compound  symmetry  theory  remark  B<sub>0</sub> [GPa]
MnSiO<sub>4</sub>  Cmmm, No. 65  PET-OMat-S (machine-learned potential)  not the ground state  237
Na2Nb3S6Te  P-62m  PET-OMAD-S (machine-learned potential)  -  68